First-principles data

Ti₅NbAl₂C₄ (P3m1), neutral Al on the Ti site (site 3 of 5), 48-atom supercell, elemental reference states by vdW-DF2 (remark: doubtful: it includes the strain energy of another functional's geometry) → defect formation energy 1.53 eV
Ge3Si (C2), neutral Si-on-Ge antisite (site 5 of 5), 24-atom cell, Ge-rich by PET-OMAD-S (machine-learned potential) → defect formation energy -0.46 eV
TiTaW2 (F-43m), neutral W vacancy (next to 4 Ti and 4 W), 32-atom cell, from the pure elements by r²SCAN → defect formation energy 3.74 eV
Y₅ZrSb₆ (C2/m), neutral Y vacancy defect (site 1 of 3), 36-atom supercell, elemental reference states by GGA-PBEsol (remark: doubtful) → defect formation energy 3.89 eV
RuRh₂Ga₃ (P4/mmm), neutral Ru on the Rh site, 24-atom supercell, elemental reference states by TM (remark: doubtful: it includes the strain energy of another functional's geometry) → defect formation energy 0.71 eV
Mo3Ni (Pm-3n), neutral Mo vacancy, 32-atom cell, Mo-rich by r2SCAN+SOC → defect formation energy 2.69 eV
RbScTe₂ (P6₃/mmc), neutral Rb vacancy defect, 32-atom supercell, elemental reference states by DFT-LDA (remark: doubtful: it includes the strain energy of another functional's geometry) → defect formation energy 2.38 eV
Mg₃Y₃AuAgCu (P3), neutral Au on the Y site, 27-atom supercell, elemental reference states by GGA-PBEsol → defect formation energy 0.92 eV
Hf2Ti3Rh (R-3m), neutral Rh vacancy, 24-atom cell, from the pure elements by PET-OMAD-S (machine-learned potential) → defect formation energy 3.21 eV
SrMgPt2Zn (I-4m2), neutral Zn-on-Mg antisite, 25-atom cell, from the pure elements by GGA-PBEsol → defect formation energy 0.34 eV
ordered BaMg₁.₅Zn₀.₅ (R3̄m), neutral H interstitial, 24-atom supercell, elemental reference states by OFR2 (remark: doubtful: it includes the strain energy of another functional's geometry) → defect formation energy -0.46 eV
InGa₃Al₂As₆ (Pm), neutral In on the Ga site (site 1 of 3), 48-atom supercell, elemental reference states by optB88-vdW (remark: doubtful: it includes the strain energy of another functional's geometry) → defect formation energy 0.40 eV
MnNi₁₄As (P4/mmm), neutral Mn on the Ni site (site 2 of 5), 32-atom supercell, elemental reference states by PET-OMat-S (machine-learned potential) → defect formation energy -0.47 eV
Zn₃Se₂Te (P3m1), neutral O interstitial, 48-atom supercell, elemental reference states by r²SCAN → defect formation energy -0.32 eV
TiNi₂Al₅ (I4/mmm), neutral C interstitial, 32-atom supercell, elemental reference states by HSE (remark: doubtful: it includes the strain energy of another functional's geometry) → defect formation energy 0.68 eV
Mn₃Co₂Pt₂Ni₅ (Pm), neutral Co on the Mn site (next to 4 Co, 4 Ni and 4 Pt), 24-atom supercell, elemental reference states by PET-OMat-S (machine-learned potential) → defect formation energy 0.38 eV
Ca₆InO₈ (Fm3̄m), neutral B interstitial, 30-atom supercell, elemental reference states by HSE (remark: doubtful: it includes the strain energy of another functional's geometry) → defect formation energy -6.20 eV
Mg₉LaY₂ (C2/m), neutral Mg on the Y site, 36-atom supercell, elemental reference states by optB88-vdW (remark: doubtful: it includes the strain energy of another functional's geometry) → defect formation energy 0.33 eV
La₂Pt₄Al₃Si (P4̄m2), neutral Pt self-interstitial, 30-atom supercell, elemental reference states by HSE (remark: doubtful: it includes the strain energy of another functional's geometry) → defect formation energy 0.45 eV
Cu₃ZnAl₂ (Imma), neutral Cu vacancy defect (14-fold site), 24-atom supercell, elemental reference states by r²SCAN → defect formation energy 0.27 eV
Cd3ZnS4 (Amm2), neutral S vacancy (next to 2 Cd and 2 Zn), 32-atom cell, from the pure elements by GGA-PBEsol → defect formation energy 3.05 eV
ordered Cs₀.₅K₀.₅MgSb (P4mm), neutral Sb vacancy defect (site 2 of 2), 24-atom supercell, elemental reference states by GGA-PBEsol → defect formation energy 3.06 eV
Ta₃Mo₂ (P4/mmm), neutral Mo vacancy defect (site 1 of 2), Ta-rich environment, 40 atoms per supercell by r2SCAN+D3(BJ) → defect formation energy 3.22 eV
HgTl2SnI4 (C2/m), neutral He interstitial, 24-atom cell, from the pure elements by WC (remark: doubtful: it includes the strain energy of another functional's geometry) → defect formation energy 0.31 eV
ZnSnSi₂O₇ (C2/c), neutral Zn on the Sn site, 44-atom supercell, elemental reference states by PET-OMat-S (machine-learned potential) → defect formation energy 4.32 eV
Sr2ZrTiO6 (I4/m), neutral O vacancy (4-fold site), 30-atom cell, from the pure elements by GGA-PBEsol → defect formation energy 6.26 eV
Ba4N2HBr (R-3m), neutral Ba vacancy (6-fold site), 32-atom cell, from the pure elements by PET-OMat-S (machine-learned potential) → defect formation energy 3.29 eV
Mg₃Y₃AgCuZn (P6̄), neutral Y vacancy defect, 27-atom supercell, elemental reference states by MACE-MPA-0 (machine-learned potential) → defect formation energy 2.32 eV
Zr₃TiMoC₅ (Cm), neutral Mo on the Zr site (site 1 of 3), 30-atom supercell, elemental reference states by GGA-PBEsol → defect formation energy 2.03 eV
Co7Cu (Fm-3m), neutral Co vacancy (next to 12 Co), 32-atom cell, Cu-rich by PET-OMat-S (machine-learned potential) → defect formation energy 2.01 eV
BaSr₂Mg (C2/m), neutral C interstitial, 32-atom supercell, elemental reference states by GGA-PBEsol → defect formation energy 1.47 eV
CuZnF₅ (C2/c), neutral Zn vacancy defect, 28-atom supercell, elemental reference states by GGA-PBEsol (remark: not the ground state; doubtful) → defect formation energy 6.70 eV